DFT results

| Formula | Case | Method | Mayer bond index of the additional F–H bond joining the two reactants | net Hirshfeld charge on the first reactant moiety [e] | Fragment spin population of reactant 1 |
|---|---|---|---|---|---|
| the product complex of the gas-phase protolysis PtF6 + HBr → PtBrF5 + HF | triplet | ωB97X-D3(BJ) | 0.13 | -0.41 | 1.17 |